DFT results

* diamond-cubic Ge, S at a substitutional site complexed with the vacancy, at the measured lattice, charge -1, spin 1/2, about Cs symmetry, nucleus: Ge with 4 Ge at 2.45 to 2.46 Å, 4.28 Å from the atom with the most spin, mean of 2 alike: DD-PBE0 on HSE06 geometries (remark: probably depends on the cell's size; sensitive to the k-mesh; the isotropic part lacks core polarization) isotropic component of the germanium-73 hyperfine tensor -4.43 MHz, b(⁷³Ge) (hyperfine tensor with A∥ = a + 2b) -1.24 MHz
* tetragonal GeO2, Hg substituting for Ge, charge 0, spin 1, about D2h symmetry, nucleus: Ge with 6 O at 1.87 to 1.89 Å, 3.47 Å from the atom with the most spin, mean of 4 alike: HSE06 (remark: the isotropic part lacks core polarization) isotropic component of the germanium-73 hyperfine tensor 1.85 MHz, b(⁷³Ge) (hyperfine tensor with A∥ = a + 2b) -0.09 MHz
* zinc-blende SiGe [F-43m], B substituting for Si complexed with F at an interstitial site, an ordered alloy, charge -1, spin 1/2, about C3v symmetry, nucleus: Ge with 1 F at 2.20 Å and 3 Si at 2.36 Å, with the most spin: PBEsol on HSE06 geometries (remark: this charge is never the stable one; probably depends on the cell's size; the isotropic part lacks core polarization) isotropic component of the germanium-73 hyperfine tensor -46.6 MHz, b(⁷³Ge) (hyperfine tensor with A∥ = a + 2b) -10.2 MHz